Calculated properties

ωB97M-V/SMD//B3LYP-D4 run on first TS of aqueous H2O2-mediated Ga-As bond oxidation in the GaAs model cluster Ga(OH)2(H2O)-AsH2, 1 further explicit water, etchant at 1 mol/L, multistep oxidation; at this point: Ga-O forms and Ga-O breaks finished: Wiberg bond index (WBI) for the Ga-As bond to the departing group = 1, central Ga atomic charge (IAO) = 1.02 e, IAO charge on the leaving As = -0.08 e, forming-bond Ga–O Wiberg index = 0.30